Calculated properties

BiCu(PO4)2 (space group P21/m) by DFT (r2SCAN) => sizes of spin moments (with spin-orbit coupling, Cu) 0.70 μB